Computed values

Compound & Symmetry & System & Theory & Remark & Result \\
\hline
Ta5W & P4/mmm & (110) surface, 4.6 Å film & LDA & doubtful & electronic density of states near the Fermi level (within about 0.2 eV) 1.299 states/eV per atom \\
BaYCuSe3 & P21/m & (010) surface, 4.1 Å film & r2SCAN+SOC & doubtful: it includes the strain energy of another functional's geometry & surface formation energy 0.55 J/m^2 \\
IrRu2 & P-3m1 & (10-10)-oriented surface, film thickness 7.0 Å & r2SCAN & - & electronic density of states near the Fermi level (within about 0.2 eV) 1.208 states/eV per atom \\
Ca2Pd3AuSi4 & P-4m2 & neutral Pd vacancy (site 1 of 3), 40-atom cell & HISS & - & electronic density of states near the Fermi level (within about 0.4 eV) 0.360 states/eV per atom \\
Mg6S5Se & C2/m & - & HSE06 & - & calculated bandgap 3.54 eV \\
CsGdCdSe3 & Cmcm & neutral Cd vacancy, 36-atom cell, from the pure elements & PBEsol & - & formation enthalpy 3.07 eV \\
S3Se2Sn3Te & Cm & atomically thin sheet, layer count 1 & MACE-MPA-0 (machine-learned potential) & doubtful: it includes the strain energy of another functional's geometry & E_f -0.29 eV per atom \\
C3Hf2Ti & P-3m1 & phosphorus replacing carbon (PC) (site 3 of 4), substitution level 1/24 & MS-PBEl & doubtful: it includes the strain energy of another functional's geometry & energy of substitution 0.94 eV \\
CuF6LiSr & P312 & neutral interstitial helium (He_{i}), 27-atom cell, μi = μi(pure element) & HSE06 & - & formation enthalpy 0.37 eV \\
FeIr2Rh & Pmm2 & (110) surface, 8.7 Å film & rev-vdW-DF2 & not the ground state & electronic density of states near the Fermi level (within about 0.2 eV) 1.314 states/eV per atom; spin polarization near the Fermi level -8.83 %; highest spin magnetic moment among all atomic sites 2.762 Bohr magnetons \\
Al3As3In2Sb2 & Imm2 & neutral antimony on the aluminum site (SbAl) (site 3 of 3), calculated in a cell of 50 atoms & r2SCAN & - & average displacement of first-nearest-neighbor atoms away from the defect site 0.272 angstrom; largest displacement magnitude among host-lattice atoms 0.416 angstrom \\
BaFe2Al9 & P6/mmm & neutral Fe vacancy, 24-atom cell, from the pure elements & r2SCAN & - & formation enthalpy 1.16 eV \\
AgAuIn3Ni & I4/mmm & - & r2SCAN & - & E_f -0.01 eV per atom \\
InPd2SiSr & P4/nmm & (100)-oriented surface, film thickness 4.3 Å & HISS & doubtful & electronic density of states near the Fermi level (within about 0.2 eV) 0.280 states/eV per atom \\
As2CuLu & P4/nmm & cobalt replacing copper (CoCu), substitution level 1/8 & vdW-DF-cx & - & electronic density of states near the Fermi level (within about 0.4 eV) 0.365 states/eV per atom; spin polarization near the Fermi level -27.29 %; net spin magnetisation per cell 2.132 Bohr magnetons; highest spin magnetic moment among all atomic sites 1.386 Bohr magnetons \\
InGa7Sb8 & Cm & As substituting for Sb (site 8 of 8), 1 in 24 & r2SCAN & - & energy of substitution -0.22 eV \\
CuGa5Ti4 & P4/m & - & r2SCAN & - & unit-cell edge length a 6.215 angstrom; lattice parameter c 3.902 angstrom; mass density 6.651 g/cc; average nearest-neighbor distance 2.708 angstrom; minimum atomic pair distance r_min 2.683 angstrom \\
NiCuSn2 & P-3m1 & - & OFR2 & doubtful: it includes the strain energy of another functional's geometry & E_f -0.16 eV per atom \\
CoIn3Mg & Pm-3m & - & mBEEF & - & average volume per atom 23.4 Å³/atom \\
LaTi3O7 & P21/m & Cl substituting for O (site 5 of 7), 1 in 28 & r2SCAN & doubtful: a missing or small moment may come from starting with too little spin, or none & energy of substitution 4.20 eV \\
BiO4Te & Cc & neutral oxygen vacancy (VO) (site 3 of 8), calculated in a cell of 24 atoms & PBEsol & - & calculated largest energy gap near the Fermi level 1.930 eV; calculated E_LUMO − E_HOMO 1.930 eV \\
AlGa2O6Sc & C2/c & (001)-oriented surface, film thickness 10.3 Å & r2SCAN & - & ionization potential (IP) 6.78 eV \\
GaInPd2Ti2 & P-6m2 & neutral gallium on the indium site (GaIn), 36-atom cell, μi = μi(pure element) & PBEsol & - & formation enthalpy -0.77 eV \\
La2PTe & R3m & - & PET-OMat-S (machine-learned potential) & without LO-TO splitting & ω_max(Γ) 247 cm⁻¹ \\